Calculations on KLiPaSe₃ (Cmcm) with r2SCAN+rVV10 yield an absolute value of the spin moment μS at the Pa site (SOC included) of 0.90 μ_B.
With r²SCAN, we obtain for monazite-type AmPO₄ an absolute value of the spin moment μS at the Am site (SOC included) of 5.36 μ_B and a net spin magnetic moment including spin–orbit interaction of 5.84 μB per formula unit.
Calculations on AuRhF₅ (C2/c) with r²SCAN yield an absolute value of the spin moment μS at the Au site (SOC included) of 0.49 μ_B and a net spin magnetic moment including spin–orbit interaction of 0.95 μB per formula unit.
Calculations on HgNi₂F₆ (P3̄1m) with r2SCAN+U yield an absolute value of the spin moment μS at the Ni site (SOC included) of 1.74 μ_B.
With r²SCAN, we obtain for ordered Hf₀.₇₅Ti₀.₂₅In (Pmna) an absolute value of the spin moment μS at the Ti site (SOC included) of 1.20 μ_B.
Calculations on HgFeBr₄ (P4̄2c) with r2SCAN+U+rVV10 yield an absolute value of the spin moment μS at the Fe site (SOC included) of 3.56 μ_B.
With r2SCAN+rVV10, we obtain for CoSc₆Te₅ (C2/m) an absolute value of the spin moment μS at the Co site (SOC included) of 0.34 μ_B.
Calculations on NbFeIr₂ (P4/mmm) with r²SCAN yield an absolute value of the spin moment μS at the Fe site (SOC included) of 2.76 μ_B.
With r2SCAN+rVV10, we obtain for WSe₆AtCl₆ (P1̄) an absolute value of the spin moment μS at the W site (SOC included) of 0.54 μ_B.
Calculations on LiInPaCl₆ (P3̄1c) with r2SCAN+rVV10 yield an absolute value of the spin moment μS at the Pa site (SOC included) of 0.86 μ_B and a net spin magnetic moment including spin–orbit interaction of 0.93 μB per formula unit.
Calculations on Ba₂MnPtO₆ (P3̄m1) with r2SCAN+U yield an absolute value of the spin moment μS at the Mn site (SOC included) of 2.59 μ_B.
With r²SCAN, we obtain for Eu₂VSbO₇ (Ima2) an absolute value of the spin moment μS at the Eu site (SOC included) of 6.16 μ_B, an absolute value of the spin moment μS at the V site (SOC included) of 0.95 μ_B and a net spin magnetic moment including spin–orbit interaction of 13.95 μB per formula unit.
Calculations on Hf5CoRu4 (P4/mmm) with r²SCAN yield an absolute value of the spin moment μS at the Co site (SOC included) of 1.52 μ_B and a net spin magnetic moment including spin–orbit interaction of 1.20 μB per formula unit.
With r2SCAN+U, we obtain for double perovskite Ba₂CoReO₆ an absolute value of the spin moment μS at the Co site (SOC included) of 2.60 μ_B, an absolute value of the spin moment μS at the Re site (SOC included) of 0.39 μ_B and a net spin magnetic moment including spin–orbit interaction of 2.04 μB per formula unit.
Calculations on Li2ReCl6 (R-3) with r2SCAN+rVV10 yield an absolute value of the spin moment μS at the Re site (SOC included) of 1.80 μ_B.
With r²SCAN, we obtain for Y₆PuO₁₂ (R3̄) an absolute value of the spin moment μS at the Pu site (SOC included) of 1.87 μ_B and a net spin magnetic moment including spin–orbit interaction of 1.87 μB per formula unit.